First-principles data

crystal & symmetry & functional & result \\
\hline
BiTe2 & P-3m1 & r²SCAN+D4 & spin polarisation of the current, negative for the minority spin 0.00 %; root-mean-square Fermi velocity 9.98 10⁵ m/s; plasma frequency along a 6.83 eV; plasma frequency along b 6.83 eV; plasma frequency along c 8.11 eV; lowest plasma frequency of any direction 6.83 eV \\
Sn4Sb & P-3m1 & r²SCAN & spin polarisation of the current, negative for the minority spin 0.00 %; lowest plasma frequency of any direction 0.90 eV; highest plasma frequency of any direction 1.02 eV; resistivity times mean free path 242.4 10⁻¹⁶ Ω m²; resistivity times mean free path, along the best axis 231.3 10⁻¹⁶ Ω m²; resistivity times mean free path, along the worst axis 268.0 10⁻¹⁶ Ω m² \\
CaHf3S6 & R-3 & r²SCAN+rVV10 & spin polarisation of the current, negative for the minority spin 0.00 %; root-mean-square Fermi velocity 5.44 10⁵ m/s; lowest plasma frequency of any direction 0.45 eV; resistivity times mean free path 23.1 10⁻¹⁶ Ω m²; resistivity times mean free path, along the best axis 15.5 10⁻¹⁶ Ω m²; plasma frequency along a 4.17 eV \\
HoScGa & Pnma & r²SCAN & spin polarisation of the current, negative for the minority spin 41 %; lowest plasma frequency of any direction 1.65 eV; highest plasma frequency of any direction 2.67 eV; resistivity times mean free path 31.9 10⁻¹⁶ Ω m²; resistivity times mean free path, along the best axis 20.4 10⁻¹⁶ Ω m²; resistivity times mean free path, along the worst axis 48.4 10⁻¹⁶ Ω m² \\